Simulation summary

formula & system & functional & remark & result \\
\hline
untwisted bilayer WSe₂ with stacking sequence AbA-AbA & -2% in-plane biaxial strain, sites labeled bottom to top, uppercase for anions and lowercase for cations & DFT (LDA) & not checked against measurements & relative energy with respect to AbA BcB stacking 62.79 meV per unit cell; interlayer separation measured between the facing planes of atoms 3.819 Å \\
parallel bilayer of H-MoTe2 with its upper layer shifted 1/6 of the cell's long diagonal from AbA AbA stacking & at -1% biaxial strain, sites lettered from the bottom, anions in capitals, AbA BcB is at 1/3 & r²SCAN+rVV10 & not checked against measurements & relative energy with respect to AbA BcB stacking 50.20 meV per unit cell; interlayer separation measured between the facing planes of atoms 3.991 Å; potential step ΔV (upper minus lower vacuum) -7.6 mV \\
a parallel bilayer of WS2 on MoS2 in AbA CaC stacking & sites lettered from the bottom, anions in capitals, strained to a common lattice & HSE06-D3(BJ) on r²SCAN+rVV10 geometries & not checked against measurements; sensitive to the layer spacing, which this method didn't relax & relative energy with respect to AbA BcB stacking -1.53 meV per unit cell \\
WSSe/MoSe₂ heterobilayer with AbA CaC stacking (WSSe on top, Se-W-S from bottom to top) & stacking sequence read from the bottom up, capital letters denote anions, lattice-matched by strain & HSE06-D3(BJ) on r²SCAN+rVV10 geometries & not checked against measurements; sensitive to the layer spacing, which this method didn't relax & relative energy with respect to AbA BcB stacking -1.82 meV per unit cell \\